Calculated properties

r2SCAN run on wurtzite-structure Al0.75Sc0.25N with 8.33% of its cation sites occupied by La, (0001) thin film under 0% biaxial strain, one quasirandom Al32Sc12La4N48 supercell, monodomain state (remark: the same calculation in r2SCAN+rVV10 missed its lab check) finished: d33,eff of a clamped film along the film normal = 9.45 pm/V
transition-state theory on r2SCAN+rVV10 run on clean Si(001)-(2×1) surface, εxx = εyy = −1.5%, reaction S (adatom) + Si (top layer) → S (top layer) + Si (adatom) (an adatom's exchange into the top layer), 2.29 nm² supercell (remark: not checked against measurements; a bare dimer is flat rather than buckled in some state) finished: log10 of the rate coefficient for crossing the barrier, in s⁻¹, at 400 °C = 1.2, log10 of the rate coefficient for crossing the barrier, in s⁻¹, at 600 °C = 3.9, log10 of the rate coefficient for crossing the barrier, in s⁻¹, at 800 °C = 5.7, log10 of the rate coefficient for crossing the barrier, in s⁻¹, at 1000 °C = 6.8
r2SCAN + T-matrix and Boltzmann transport run on Si (silicon), Y at a substitutional site, -1 charge state, Y displaced from the lattice site on relaxation, without phonon–carrier scattering (remark: this method missed its lab check on dopants that give free carriers; rough, as an atom is too loosely held to be harmonic) finished: defect concentration at which κ_latt(300 K) is 10% below its defect-free value = 8.3e+17 cm⁻³, defect concentration at which κ_latt(300 K) is 50% below its defect-free value = 2e+19 cm⁻³
BEEF-vdW on rescaled rev-vdW-DF2 geometries run on Ag_Mo in MoSi2(112) (tetragonal, Si-terminated, site depth 3.1 Å) (remark: the same calculation in rev-vdW-DF2 missed its lab check on pure metals) finished: reaction energy ΔE for host + Ag(s) → Ag-substituted host + Mo(s) = 3.37 eV, segregation energy E_seg with respect to the same type of site at a depth of 5.0 Å (negative if this site is favoured) = -0.55 eV
r2SCAN run on CoSi (cobalt monosilicide) (P213, No. 198), self-supporting film (orientation (100), thickness 1.75 nm), 32 atomic planes, Co/Si-terminated top and bottom, each cut 0.87 Å above the next Co/Si plane, 300 K, J ∥ higher-σ in-plane <100> axis (remark: not checked against measurements; magnetic here, unlike the bulk, perhaps spuriously; functionals differ widely on its moments) finished: ballistic conductance per unit width = 4.41 G₀/nm, area-normalized ballistic conductance = 0.195 ×10¹⁵ S/m², (G_bal/A)/(G_bal/A)_bulk = 2.97, fraction of bulk conductivity at the same constant scattering time = 3.79, percentage of ballistic conductance carried by majority-spin electrons = 55 %
r2SCAN with HSE06 band edges run on HfO2 (Pca21), interstitial Ar (remark: the carriers may be the host's own; a lower state may be missing; the host's gap may be too narrow; the carriers probably lie mostly on the host's atoms; the guest may have taken a host atom's site) finished: (0/2+) level relative to the valence band maximum = 1.55 eV, (0/2+) level's depth below the conduction band minimum = 4.54 eV
PBE0-D3(BJ)//ωB97X-D3(BJ) run on gaseous MoHF3, name: trifluorohydridomolybdenum (remark: not checked against measurements) finished: VIE = 9.93 eV, adiabatic ionization energy (AIE) = 9.53 eV, E(neutral) − E(anion) with both at the neutral equilibrium geometry = 0.42 eV, EA (adiabatic) = 1.40 eV, vertical detachment energy of the anion = 2.51 eV
r2SCAN on r2SCAN+rVV10 geometries run on bare, unpassivated (0001) surface of the α polymorph of Al2O3, N atom (in C6H18N3Zr; bonded to 2 C and Zr, and to Al of the surface; one of 2 alike) of reacted ZrCp(NMe2)3 (split into C6H18N3Zr (on Al and O) and C5H5 (on Al)), adsorbed at an areal density of 0.73/nm² (remark: other products may be lower) finished: ground-state Bader charge of N = -1.45 e, Bader charge of N with the core hole (hole charge included) = -1.30 e, gain in QTAIM electron population of the adsorbate due to the core hole (exaggerates the charge transfer) = 0.18, peak-to-peak variation of the initial-state nitrogen 1s shift among like atoms = 0.06 eV